Simulation summary

According to MACE-MPA-0+D3(BJ) (machine-learned potential), a neutral oxygen monovacancy (site 2 of 5) in SiO2 (silica) (No. 5) (36-atom supercell, O-rich conditions) has a formation enthalpy of 6.1 eV.
According to vdW-DF, a neutral O vacancy (site 5 of 10) in kyanite (Al2SiO5) (P-1) (32-atom cell, from the pure elements) (remark: doubtful: it includes the strain energy of another functional's geometry) has a formation enthalpy of 7.0 eV.
At the DFT (PBE) level, a neutral lithium interstitial in SrTiO3 (strontium titanate) (No. 99) (40-atom supercell, referenced to the pure elements) shows a formation enthalpy of 0.8 eV.
According to r2SCAN meta-GGA, a neutral hafnium monovacancy (4-fold site) in C5Hf8 (No. 166) (26-atom supercell, C-rich conditions) (remark: doubtful: it includes the strain energy of another functional's geometry) has a formation enthalpy of 4.7 eV.
At the PBEsol+D3(BJ) level, neutral interstitial germanium in Ge3N4 (germanium nitride) (No. 220) (28-atom supercell, Ge-rich conditions) (remark: doubtful: it includes the strain energy of another functional's geometry) shows a formation enthalpy of 5.9 eV.
At the PBE+D3(BJ) level, a neutral Hg-on-S antisite in HgZnSSe (R3m) (28-atom cell, from the pure elements) (remark: doubtful: it includes the strain energy of another functional's geometry) shows a formation enthalpy of 2.6 eV.
According to RPBE, a neutral oxygen monovacancy in α-gallium oxide (40-atom supercell, Ga-rich conditions) (remark: doubtful: it includes the strain energy of another functional's geometry) has a formation enthalpy of 1.3 eV.
At the DFT (PBEsol) level, a neutral In-on-Ag antisite in Li2AgIn (F-43m) (32-atom cell, from the pure elements) shows a formation enthalpy of -0.1 eV.